Compound & System & Functional & Remark & Closest Ni-Cu approach [Å] & q$_{Bader}$(Ni solute) [e] & GB expansion along the plane normal, referenced to the clean GB [Å] \\
\hline
nickel impurity at the Σ5 (210)[001] symmetric tilt boundary in fcc copper & substitutional (Cu replaced), solute loading 3.5 atoms per nm² & DFT-r2SCAN & the solute's site lies off the boundary plane & 2.39 & -0.08 & -0.06 \\